crystal, symmetry, theory, remark, energy of mixing from Cs2AgInCl6 and Rb2AgInCl6 in the Fm-3m structure [meV/atom]
cubic InAgRbCsCl6, "F-43m, no. 216", PBE+D3, doubtful: it includes the strain energy of another functional's geometry, -9.598